crystal  symmetry  case  functional  remark  A_iso(⁹³Nb) [MHz]  dipolar ⁹³Nb hyperfine coupling T (A∥ = A_iso + 2T) [MHz]
monoclinic HfO2  P21/c  complex of a substitutional Nb impurity at the Hf site and a substitutional Lu impurity at the Hf site, charge +1, spin 1/2, about C1 symmetry, nucleus: Nb with 7 O at 1.89 to 2.25 Å, part of the defect, 3.7 Å from the atom with the most spin  DD-PBE0 on HSE06 geometries  transition-metal guests' couplings missed their lab check  -2.03  0.35